HSE06 run on Mg6RhAg2 [P-3m1], (10-10) surface, 8.0 Å film (remark: doubtful) finished: electronic density of states near the Fermi level (within about 0.2 eV) = 0.410 states/eV per atom
GAM run on Cu5Zn2Al, (100) film, about 7 Å thick ({110} on the underlying tetragonal axes), with Sn for the outermost Al finished: work function φ = 4.25 eV
mBEEF run on Ta2Nb5 [C2/m], neutral Ta vacancy, 28-atom cell finished: electronic density of states near the Fermi level (within about 0.4 eV) = 1.318 states/eV per atom
optB88-vdW run on Sr4In2Ga, thin (10-11)-oriented layer, ca. 14 Å thick, in the ordered crystal's own setting, outermost Sr sites occupied by Ca finished: electronic density of states near the Fermi level (within about 0.2 eV) = 0.910 states/eV per atom
r2SCAN run on NbIrCo [No. 194] finished: V/N = 13.8 Å³/atom
r2SCAN run on MgCd2ZnO4 [No. 156] finished: a = 3.399 Å, lattice constant c = 22.35 Å
LDA run on V5Cr4 [No. 139], (110) face, thickness t = 12.3 Å finished: electronic density of states near the Fermi level (within about 0.2 eV) = 1.054 states/eV per atom
r2SCAN+rVV10 run on Ba2TiSnO6 [No. 25], As(O) center (site 1 of 5), 1 out of 24 finished: total magnetization of the cell = 1 Bohr magnetons, highest spin moment of any atom = 0.399 Bohr magnetons
r2SCAN run on FePt2Au [R-3m], (11-20) surface, 8.3 Å film finished: magnetic moment = 1.01 μ_B/atom
r2SCAN run on Ga2S2Te [No. 109], Br(Te) center, 1 out of 6 finished: substitution energy E_sub = 0.67 eV
TPSS run on CaSn2O5 [No. 63] finished: theoretical maximum gap around the Fermi energy = 1.902 eV, theoretical occupied-unoccupied gap = 1.902 eV
r2SCAN run on Ta2VSi2 [P4/mbm], (100) surface, 12.9 Å film finished: electronic density of states near the Fermi level (within about 0.2 eV) = 0.604 states/eV per atom